First-principles data

alpha-Al2O3 (space group R-3c), sodium atom occupying an aluminum lattice site, charge +1, spin 3/2, about C3 symmetry, nucleus: Al with 6 O at 1.83 to 2.00 Å, 1.86 Å from the atom with the most spin, mean of 3 alike; r2SCAN on HSE06 geometries (remark: the ground state is unsure; the sign means little, as η is near 1); quadrupole coupling eQVzz/h of ²⁷Al: -2.01 MHz
w-AlN, tantalum atom occupying an aluminum lattice site, charge +1, spin 1/2, about Cs symmetry, nucleus: Al with 4 N at 1.86 to 1.90 Å, 3.2 Å from the atom with the most spin, mean of 2 alike; DD-PBE0 on HSE06 geometries (remark: the sign means little, as η is near 1); quadrupole coupling eQVzz/h of ²⁷Al: -3.66 MHz
wurtzite GaN, fluorine atom occupying a nitrogen lattice site complexed with an aluminum atom occupying a gallium lattice site, charge +1, spin 1/2, about Cs symmetry, nucleus: Al with 1 F at 1.81 Å and 3 N at 1.85 to 1.86 Å, part of the defect, 3.56 Å from the atom with the most spin; DD-PBE0 on HSE06 geometries (remark: this charge is never the stable one); quadrupole coupling eQVzz/h of ²⁷Al: 18.0 MHz; net spin on the atom (in its Voronoi cell): 0.005 electrons
ferroelectric orthorhombic HfO2, oxygen vacancy complexed with an aluminum atom occupying a hafnium lattice site, charge +2, spin 1/2, on the O site with 4 Hf at a mean 2.18 Å, about C1 symmetry, nucleus: Al with 6 O at 1.92 to 1.96 Å, part of the defect, 1.93 Å from the atom with the most spin; hybrid DFT (HSE06) (remark: the electron may be partly the host's own); quadrupole coupling eQVzz/h of ²⁷Al: 2.90 MHz; field-gradient asymmetry η: 0.38; net spin on the atom (in its Voronoi cell): -0.009 electrons; net s spin on the atom (in its PAW sphere): -0.003 electrons; net p spin on the atom (in its PAW sphere): -0.004 electrons; net d spin on the atom (in its PAW sphere): -0.001 electrons